## zinc-blende Si0.5Ge0.5, Ga atom occupying a Si lattice site next to a vacancy on the Ge sublattice (Ga_Si–V_Ge), ordered alloy, total magnetic moment 1 μB for q = 0 and 2 μB for q = -1
r²SCAN + one-dimensional multiphonon theory with HSE06 coupling results
remark: the same atoms are lower as another defect; the spin is unsure; from an extrapolated curve; other routes probably dominate; such values missed their lab check badly, and real capture can be far faster
electron capture cross section by direct multiphonon emission at 300 K for the defect in charge state 0: 1.5e-19 cm²

## adsorbate-free Al(111) surface, ordered monolayer of the phosphonic acid C4H11O3P (R-PO(OH)2 → RPO3H* + ½ H2, R = butyl)
rev-vdW-DF2 results
remark: not checked against measurements; a thicker slab binds a little more weakly; a small difference, which magnifies errors
reaction energy ΔE_r per molecule inserted into the monolayer (from 3.63 to 4.15 molecules/nm², negative if downhill): -2.9 eV
reaction energy ΔE_r per molecule inserted into the monolayer (from 4.15 to 4.84 molecules/nm², negative if downhill): -2.1 eV

## CuAl2 (copper dialuminide) in I4/mcm, free-standing (101) nanofilm (thickness 0.75 nm), atomic layers: 12, termination: Al on Cu (both surfaces), as-cut outer layer spacing: 0.34 Å, adsorbate: Cl (ordered, top surface), coverage: 4.3 atoms/nm²
RPBE on rescaled r²SCAN geometries results
remark: not checked against measurements
adsorption energy per Cl atom relative to ½ Cl2 (negative = bound, no ZPE): -2.09 eV

## N-doped amorphous Ga-Zn-O (one N_O, Ga:Zn = 1:2), O site with Ga–O = 1.77 Å and Zn–O = 1.90, 1.96 Å before defect formation, E_F = E_CBM, chemical potentials from ½N2 and ½O2
HSE06 (relaxed in HSE06) results
remark: a learned potential made the glass; not checked against measurements, and a related check on crystals missed; one site in one model
E^f (q = +1): 5.50 eV
E^f (q = 0): 4.58 eV
E^f (q = -1): 3.78 eV

## bare Co(0001) slab, C atom (bonded to 4 C) of intact adsorbed tBuCOOH, surface coverage 1.19 nm⁻²
r²SCAN ΔSCF on r²SCAN+rVV10 geometries results
remark: not checked against measurements; the hole is probably overscreened in this small cell; a charge-transfer final state, so the main line may lie higher
core-level C 1s binding-energy shift (relative to C bonded to 4 C in gaseous tBuCOOH, after adding the adsorbate-free surface's work function): -0.21 eV
final-state (screening) part of the C 1s shift (relative to C bonded to 4 C in gaseous tBuCOOH, after adding the adsorbate-free surface's work function): -1.78 eV

## bulk SiGe (F-43m) in which 1.56% of the silicon sites are occupied by beryllium (impurity density 3.7×10²⁰ cm⁻³), ordered alloy, neutral dopants in a periodic supercell, undoped r2SCAN lattice parameters
r2SCAN results
remark: not checked against measurements
SOC correction to E_V − E_F in a rigid-band model of the pristine host at equal hole density: 0.055 eV

## RhH2Cl + H2 → RhH3 + HCl (gas-phase protonolysis)
collision-limit rate theory on r²SCAN-D4//ωB97X-D3(BJ) results
remark: the same calculation in ωB97M-V missed its lab check on rates; no saddle was found, and the real rate may be far lower
log10 of an upper bound on the high-pressure-limit rate coefficient in cm³ molecule⁻¹ s⁻¹ at 100 °C: -13.1
log10 of an upper bound on the high-pressure-limit rate coefficient in cm³ molecule⁻¹ s⁻¹ at 200 °C: -12.2
log10 of an upper bound on the high-pressure-limit rate coefficient in cm³ molecule⁻¹ s⁻¹ at 300 °C: -11.6
log10 of an upper bound on the high-pressure-limit rate coefficient in cm³ molecule⁻¹ s⁻¹ at 400 °C: -11.2

## wurtzite AlN in P63mc, C on N's site next to Sc on Al's site, charge 0, spin 1/2, about C3v symmetry, nucleus: C with 3 Al at 1.94 to 1.95 Å and 1 Sc at 2.12 Å, part of the defect and with the most spin
r²SCAN on HSE06 geometries results
spin density integrated over the atom's Voronoi cell: 0.671 electrons

## bare (-111) surface of monoclinic ZrO2, surface O atom (bonded to 3 Zr, and to Si of the adsorbate; 0.1 Å below the adsorbate-free surface's top heavy atom) beside intact adsorbed SiH2I2, surface coverage 0.75 nm⁻²
HSE06 ΔSCF on r²SCAN+rVV10 geometries results
remark: its lab check passed, but had no case like this; partly dissociated, with a bond stretched by over 18%; at best metastable, as a reacted form is lower
O 1s BE (vs. E_vac of the adsorbate-free surface, one-point calibration to experiment): 536.54 eV
oxygen 1s core-electron binding energy shift (ΔCEBE) from the same level in the substrate: 1.36 eV

## amorphous In-Ga-Zn-O (In:Ga:Zn = 1:3:2), O atom (bonded to 2 Ga and 1 Zn; 2.81 Å from the defect) at interstitial H (charge -1; as H on metal; nearest metals Ga at 1.6 Å, Zn at 2.3 Å, Zn at 2.4 Å, Ga at 2.7 Å and Zn at 3.1 Å)
LAK on r²SCAN geometries results
remark: such values missed their lab check; a learned potential made the glass; usually not the lowest form at this charge; the sign means little, as η is near 1
C_Q(¹⁷O): -2.93 MHz

## ordered Hf0.5Zr0.5O2 in Pc, Cr atom occupying a Hf lattice site (Cr_Hf), polar orthorhombic phase, Hf and Zr in alternate (001) planes, charge -2, spin 2, about C1 symmetry, nucleus: Zr with 7 O at 2.05 to 2.24 Å, 3.39 Å from the atom with the most spin
r²SCAN on HSE06 geometries results
remark: hardly checked against measurements for such a metal; the isotropic part lacks core polarization; in a test radical the isotropic part was over 25% off the all-electron value
⁹¹Zr anisotropic hyperfine coupling constant b (A∥ = a + 2b): -0.17 MHz

## amorphous In-Ga-Zn-O (In:Ga:Zn = 1:1:4), In atom (with a share of the trapped electrons; neighbours O at 2.08, 2.15, 2.24, 2.41 and 2.48 Å; nearest metal Ga at 2.58 Å; 1.77 Å from the defect) at an O vacancy with one H 4.2 Å away (charge -1; as H on metal; the missing O was bonded to 1 In and 3 Zn; the metals nearest to the vacant site are Ga at 1.5 Å, In at 1.8 Å, Zn at 2.5 Å, Zn at 2.6 Å and Zn at 3.3 Å)
HSE06 on r²SCAN geometries results
remark: such values missed their lab check, which had only other elements; a learned potential made the glass; metals trap two of the electrons, and in HSE06 such forms are almost never as stable as charge +1
indium-115 quadrupolar coupling C_Q: 353 MHz
asymmetry parameter η of the electric field gradient tensor: 0.85

## amorphous oxide of In and Ga in the atomic ratio 3:1, O atom (neighbours In at 2.12 Å (which has 5 O), In at 2.21 Å (5 O), In at 2.21 Å (6 O), In at 2.23 Å (6 O); 2.67 Å from the defect) at an O vacancy (charge 0; the missing O was bonded to 4 In; nearest metals In at 1.8 Å, In at 2.0 Å, In at 2.4 Å, In at 2.6 Å and In at 3.3 Å)
r²SCAN ΔSCF results
remark: not checked against measurements; a learned potential made the glass; it may ionize in a larger cell
O 1s chemical shift in binding energy, referenced to the average of all O sites in the defect-free film: -0.01 eV

## V_O–H pair near the orthorhombic Hf0.5Zr0.5O2(100)/amorphous SiO2 heterointerface, in orthorhombic Hf0.5Zr0.5O2, 1.8 Å from interface 2
HSE06 results
remark: one site in one model; a metastable level; the passivant doesn't stay bonded at the defect; its depth differs with its charge; this method missed its lab check
(+3/+2) charge transition level above the VBM of orthorhombic Hf0.5Zr0.5O2: 3.55 eV
(+2/+1) charge transition level above the VBM of orthorhombic Hf0.5Zr0.5O2: 2.56 eV

## aqueous cleavage of the Hf-O bond of Hf(OH)3-OY(OH)2(H2O) (a cluster model of doped or mixed HfO2) by HF, extra explicit waters: 3, etchant: 1 M, path: new group binds to the metal first
r²SCAN-D4/SMD//B3LYP-D4 results
remark: this method missed its lab check; a structure keeps a stray imaginary mode; includes the metal's uptake of water; the metal may hold too few waters; forms with a further bridge, which can be much lower, were left out
G(intermediate) − G(separated reactants) at 25 °C (bond intact, new non-aqua ligand on the metal): -149.9 kJ/mol

## clean h-La2O3(0001) surface, O atom (bonded to H and C, and to La of the surface; donating an H bond to O) of intact adsorbed acetylacetone (enol), surface coverage 0.83 nm⁻²
PBEsol ΔSCF on r²SCAN+rVV10 geometries results
remark: its lab check passed, but had no case like this; the substrate's O line converged slowly; at best metastable, as a reacted form is lower; a little less sure, as it converged slowly
oxygen 1s core-electron binding energy shift (ΔCEBE) from the same level in the substrate: 3.30 eV

## clean α-MoO3(010) surface, ligand transfer O* + GeF4 → O-GeF3* + F*, which hands F to a top Mo atom (originally bonded to 6 O), surface unit cell of 1.29 nm²
rev-vdW-DF2//r²SCAN+rVV10 results
remark: not checked against measurements; the slab may be too thin
energy of adsorption before the reaction step (negative if bound): -0.22 eV
reaction energy referenced to the separated reactants: 0.43 eV

## beta-Ga2O3 in C2/m, P on O's site, on the O site with 4 Ga neighbours at a mean 2.01 Å, net spin 0 μB at charge +5 and 1 μB at charge +4
r2SCAN results
remark: it has rearranged away from the named sites; the same atoms are lower as another defect; one charge is never the lowest (negative U); an unsure charge correction; the host also self-traps holes; such barriers missed their lab check, and real ones can be far lower
E_b,p (classical, CC diagram, q = +4 before capture): 0.01 eV

## ordered Ga0.25Al0.75P in P-43m, Ru atom occupying an Al lattice site (Ru_Al), ordered phase of the alloy, optimal growth conditions for incorporation, chemical potentials of -0.7 eV (Ru) and -0.81 eV (Al) relative to their elemental references
r²SCAN with HSE06 band edges results
remark: not checked against measurements
defect formation energy at the valence band maximum (q = +2): 1.65 eV
defect formation energy at the valence band maximum (q = +1): 1.34 eV
defect formation energy at the valence band maximum (q = 0): 2.50 eV
defect formation energy at the valence band maximum (q = -1): 4.34 eV
defect formation energy at the valence band maximum (q = -2): 6.62 eV
defect formation enthalpy with the Fermi energy at midgap: 2.49 eV

## the aqueous cleavage of the Si-Cl bond of Si(SiH3)3-Cl (a cluster model of silicon after a halogen's etch) by acid hydrolysis with H3O⁺, 2 further explicit waters, etchant at 1 mol/L, associative path
r²SCAN-D4/SMD//B3LYP-D4 results
remark: this method missed its lab check; the change with temperature is unreliable; rough, as its top isn't a saddle; probably too high, as the hydronium must stay beside the bond
per-bond log10 TST rate (rate in s⁻¹) for 1 M etchant at T = 80 °C: -0.7
per-bond log10 TST rate (rate in s⁻¹) for 1 M etchant at T = 160 °C: 0.2

## NiSi2 (nickel disilicide) in Fm-3m, vacancy-assisted Bi migration, substitutional on the Si site, paired with V_Si
optB86b-vdW on r²SCAN geometries results
remark: the same calculation in r2SCAN missed its lab check; an upper bound
Q at fixed vacancy concentration: 0.56 eV

## β-carborundum, Re atom occupying a Si lattice site (Re_Si), charge state +1, 2 unpaired electrons, free-carrier scattering neglected
PBEsol (partly with r²SCAN force constants) + T-matrix and Boltzmann transport results
remark: the same calculation in r2SCAN missed its lab check on dopants that give free carriers; the defect's scattering is probably a little low; leaves out scattering by the defect's spin or reorientation
critical defect concentration for a 10% drop in κ_L at 300 K: 1.5e+18 cm⁻³
critical defect concentration for a 50% drop in κ_L at 300 K: 3.7e+19 cm⁻³

## amorphous In-Ga-Zn-O (In:Ga:Zn = 3:2:1), O atom (bonded to 1 In and 2 Ga; 2.78 Å from the defect) at an O vacancy holding two H (charge 0; as two H on metals; the missing O was bonded to 1 In, 1 Ga and 1 Zn; nearest metals Ga at 1.8 Å, Zn at 1.9 Å, In at 2.2 Å, Ga at 3.2 Å and Ga at 3.5 Å)
r2SCAN results
remark: such values missed their lab check; a learned potential made the glass
C_Q(¹⁷O): 5.93 MHz
asymmetry parameter η of the electric field gradient tensor: 0.44

## F-43m phase of GaP with Zn-for-Ga substitution at 6.25% of the Ga positions (doping level 1.5×10²¹ cm⁻³), periodically doped with neutral impurities, r2SCAN cell parameters from before doping, excluding SOC
r2SCAN results
remark: not checked against measurements
number of free holes per dopant atom: 1